According to HSE06 on r2SCAN geometries, an In atom (bonded to 5 O; to 4 O without the defect; 2.79 Å from the defect) at interstitial H (charge -1; as a hydroxyl; nearest metals Ga at 2.4 Å, Zn at 2.6 Å, In at 2.8 Å, Zn at 3.3 Å and Zn at 3.4 Å) in amorphous InGaZnO4 of low density (4.75 g/cm³) (remark: such values missed their lab check, which had only other elements; a learned potential made the glass; metals trap two of the electrons, and in HSE06 such forms are almost never as stable as charge +1; includes a lasting rearrangement of the glass) has a quadrupole coupling C_Q of ¹¹⁵In of 320 MHz.